Computed values

Calculations on the reaction in which aqueous H2O2 oxidizes the germanium–germanium bond of the GeH(GeH3)(SiH3)-GeH3 cluster model for SiGe (3 further explicit waters, etchant at 1 mol/L, one-step oxidation) with ωB97M-V/SMD//B3LYP-D4 (remark: this method missed its lab check) yield an electronic energy of the transition state relative to the separated reactants (2 Ge-O bonds form, Ge-Ge breaks and O-O breaks) of 118.8 kJ/mol.